{"formula": "Cd2 S1 Sn2 Te3", "sg": "P4mm", "case": "constrained to the Pb2Sn2STe3 lattice", "xc": "v2-sregTM", "optical reflectivity at a wavelength of 589 nm [%]": 46.09, "optical constant n at 589 nm": 3.666, "optical constant n at 193 nm": 1.231, "193 nm extinction coefficient": 1.780}
{"formula": "Ag1 Cu2 In1 Ni2", "sg": "P-6m2", "xc": "GGA-PBEsol", "optical reflectivity at a wavelength of 589 nm [%]": 56.75, "optical constant n at 589 nm": 2.220, "589 nm extinction coefficient": 3.188, "optical constant n at 193 nm": 1.173, "193 nm extinction coefficient": 1.938}
{"formula": "Pd2 Sn2 Y1", "sg": "I4/mmm", "case": "constrained to the YPd2Ge2 lattice", "xc": "r²SCAN", "optical reflectivity at a wavelength of 589 nm [%]": 54.23, "optical constant n at 589 nm": 1.688, "589 nm extinction coefficient": 2.744, "optical constant n at 193 nm": 1.569, "193 nm extinction coefficient": 1.901}
{"formula": "Ge2 Pb1 Si5", "sg": "Pmm2", "case": "at 6 GPa", "xc": "r2SCAN+rVV10", "optical reflectivity at a wavelength of 589 nm [%]": 41.62, "optical constant n at 589 nm": 4.596, "optical constant n at 193 nm": 1.006, "193 nm extinction coefficient": 2.801}
{"formula": "Pb3 S4 Se4 W1", "sg": "R3m", "case": "constrained to the WSn3S4Se4 lattice", "xc": "GGA-PBEsol", "optical reflectivity at a wavelength of 589 nm [%]": 39.12, "optical constant n at 589 nm": 2.249, "589 nm extinction coefficient": 2.055, "optical constant n at 193 nm": 1.451, "193 nm extinction coefficient": 2.236}
{"formula": "HfGaB4", "sg": "Immm", "xc": "GGA-PBEsol", "optical reflectivity at a wavelength of 589 nm [%]": 54.52, "optical constant n at 589 nm": 3.149, "589 nm extinction coefficient": 3.238, "optical constant n at 193 nm": 1.685, "193 nm extinction coefficient": 2.174}
{"formula": "Ag3 Co3 Pt1 Rh1", "sg": "P-4m2", "xc": "BEEF-vdW", "optical reflectivity at a wavelength of 589 nm [%]": 69.44, "optical constant n at 589 nm": 2.047, "589 nm extinction coefficient": 4.185, "optical constant n at 193 nm": 1.079, "193 nm extinction coefficient": 1.529}
{"formula": "Nb1 Rh2 Zn1", "sg": "I4/mmm", "case": "+1.8% shear, axes [001] and [110]", "xc": "GGA-PBEsol", "optical reflectivity at a wavelength of 589 nm [%]": 56.65, "optical constant n at 589 nm": 4.819, "589 nm extinction coefficient": 3.256, "optical constant n at 193 nm": 1.017, "193 nm extinction coefficient": 2.401}